First-principles data

Task: estimate the r²SCAN+rVV10 result for an inhibitor layer of trimethoxy(propyl)silane (bound by Si(nPr)(OMe)3 → SiC6H15O3* + ½ H2) on pristine Ru(0001) (0.6 molecules per nm² in a 1.57 nm² surface cell).
Answer: mean C-Ru bond length to the surface 2.17 Å, mean O-Ru bond length to the surface 2.23 Å, average total Bader charge of the largest chemisorbed fragment of a molecule -0.31 e and dipole moment change per cell with respect to the uninhibited surface (positive end outward = positive) 1.10 e Å